DFT results

## zinc-blende GaSb (space group F-43m), antisite Sb on the Ga sublattice, ground-state configuration in each charge state
HSE06 hybrid DFT results
remark: not checked against measurements
transition level above valence band (+2/+1): 0.35 eV
pressure coefficient of the transition level's height above the valence band (+2/+1): 6 meV/GPa
pressure coefficient of the transition level's depth below the conduction band (+2/+1): 147 meV/GPa

## unmodified NiAl (110) surface, ordered monolayer of the phosphonic acid C10H6F17O3P (R-PO(OH)2 → RPO3H* + ½ H2, R = 1H,1H,2H,2H-perfluorodecyl), grafting density 2.89 molecules/nm², 1 per simulation cell
BEEF-vdW on rev-vdW-DF2 geometries results
remark: this kind of calculation missed its lab check; such changes were mostly too negative
change in work function on coating: -0.01 eV

## rutile TiO2 (space group P42/mnm), Al on Ti's site next to Mg on Ti's site, charge -3, atom: Mg with 6 O at 2.03 to 2.07 Å, part of the defect
HSE06 ΔSCF on r2SCAN geometries results
remark: such values missed their lab check, which had only other elements; the frozen core may make Mg's shifts 10 to 20% too large
core-level Mg 2p binding-energy shift (relative to Mg on Ti's site at charge -2): -0.02 eV

## wurtzite GaN (space group P63mc), Sc on Ga's site next to interstitial F, net spin 1 μB at charge 0 and 0 μB at charge -1
DD-r2SCAN + one-dimensional multiphonon theory with HSE06 coupling results
remark: one charge is never the lowest (negative U); other routes probably dominate; such values missed their lab check badly, and real capture can be far faster
direct multiphonon capture cross-section at 300 K (electron capture at charge 0): 7.2e-21 cm²